Simulation summary

compound, symmetry, case, theory, remark, result
RbN3, P4/mmm, -, LDA, -, harmonic average of the effective mass of holes over crystal directions 1.706 m_0
Pb3 Se2 Sn1 Te2, "Fmm2, #42", -, M06-SX, -, calculated minimum direct band gap 0.493 eV
As1 Au1 Si1, "R3m, #160", "ε_[11-20] = -3%, uniaxial", PBEsol, -, volume per atom 22 Å³/atom
kesterite-type Cu2ZnSnS4, -, "+3.6% (001) biaxial strain, out-of-plane dimension fixed", r2SCAN, -, energy relative to the unstrained structure 24.50 meV atom⁻¹; average in-plane stress (tensile positive) 5.049 GPa
ordered Cd0.5Zn0.5S, "P-4m2, #115", P = 1.5 GPa, MS2, -, calculated minimum direct band gap 1.810 eV
Al1 Ni1, "P6/mmm, #191", -, SCAN, -, density of electronic states g(E) within roughly 0.2 eV on either side of the Fermi level 0.349 states/eV per atom
B1 C1 La4 Ni2 Zn2, "I4/mmm, #139", -, PBEsol, without LO-TO splitting, maximum zone-center phonon frequency (no LO-TO splitting) 779 1/cm
N2 Nb1 V1, "Pmm2, #25", "superlattice, 1/1 stacking", PBEsol, doubtful, intrinsic resistivity at 300 K 24 μΩ cm